r²SCAN predicts that KCaI2Br [P1] (+3% biaxial strain in the (001) plane) has a longest distance from Ca to its first shell of neighbours of 3.236 Å and a strain normal to the (001) plane of -3.261 %. r²SCAN gives CaZn4Se4Te [Imm2] a longest distance from Ca to its first shell of neighbours of 2.800 Å. r²SCAN gives CaHfGeO5 [C2/c] (+2% biaxial strain in the (001) plane) a longest distance from Ca to its first shell of neighbours of 2.740 Å and a strain normal to the (001) plane of -1.455 %. r²SCAN gives titanite-type CaGe2O5 [C2/c] (-2% biaxial strain in the (001) plane) a longest distance from Ca to its first shell of neighbours of 2.514 Å and a strain normal to the (001) plane of 1.280 %. r²SCAN gives Ca2MgPd2 [Immm] a longest distance from Ca to its first shell of neighbours of 3.764 Å. r²SCAN predicts that ordered Ba0.25Ca0.75ZnGe [C2/m] (-1.6% axial strain in the [001] direction) has a longest distance from Ca to its first shell of neighbours of 3.414 Å and a mean transverse strain of 0.365 %. r²SCAN gives Ca2RhCuGa [Imm2] (at 2 GPa) a longest distance from Ca to its first shell of neighbours of 3.539 Å and a change in volume of -2.861 %.